1. OH-terminated m-HfO2(-111) (terminal OH: 2.3 nm⁻², bridging OH: 2.3 nm⁻²), surface O atom (bonded to 2 Hf, and to W of the adsorbate; 0.6 Å below the adsorbate-free surface's top heavy atom) beside intact adsorbed WCl6, coverage 0.76 per nm²: HSE06 ΔSCF on r2SCAN+rVV10 geometries (remark: its lab check passed, but had no case like this; at best metastable, as a reacted form is lower; a bond of the surface opens) O 1s binding energy (referenced to the vacuum level of the adsorbate-free surface, calibrated to one measured line) 536.56 eV, ΔEB(O 1s) relative to the substrate line 1.37 eV
2. α-cristobalite SiO2(101) surface with 4.9 single silanol groups per nm², O atom (in C9H17N2O3Zr; bonded to H and O; donating an H bond to O) of the adsorbed product of the step O-Zr(C5H5)(NMe2)2* + O3 → O-Zr(C5H5)(NMe2)(NMeCH2-OOOH)* (earlier: ZrCp(NMe2)3 binds at O-H and loses NMe2 as HNMe2), coverage 0.61 per nm²: PBEsol ΔSCF on r2SCAN+rVV10 geometries (remark: its lab check passed, but had no case like this; the product may have lower forms; less sure, as electrons probably drifted into a level that the hole pulls down) O 1s binding energy (referenced to the vacuum level of the adsorbate-free surface, calibrated to one measured line) 539.00 eV, ΔEB(O 1s) relative to the substrate line 1.06 eV
3. OH-terminated m-ZrO2(001) (7.5 bridging OH nm⁻²), surface O atom (bonded to 2 Zr, and to Al of the adsorbate; accepting an H bond from O; 0.2 Å below the adsorbate-free surface's top heavy atom) beside the adsorbed product of the step O-H* + AlEt3 → O-AlEt2* + C2H6, coverage 0.93 per nm²: PBEsol ΔSCF on r2SCAN+rVV10 geometries (remark: its lab check passed, but had no case like this; the product may have lower forms) O 1s binding energy (referenced to the vacuum level of the adsorbate-free surface, calibrated to one measured line) 535.32 eV, ΔEB(O 1s) relative to the substrate line 0.19 eV
4. hydroxyl-covered (0001) face of alpha-Al2O3 bearing 15.3 bridged OH groups per square nanometre, surface O atom (bonded to H and 2 Al, and to Mg of the adsorbate; donating 2 H bonds to O; level with the adsorbate-free surface's top heavy atom; one of 3 alike) beside intact adsorbed MgCp2, coverage 0.73 per nm²: PBEsol ΔSCF on r2SCAN+rVV10 geometries (remark: its lab check passed, but had no case like this; partly dissociated, with a bond stretched by over 18%) O 1s binding energy (referenced to the vacuum level of the adsorbate-free surface, calibrated to one measured line) 535.80 eV, ΔEB(O 1s) relative to the substrate line 1.45 eV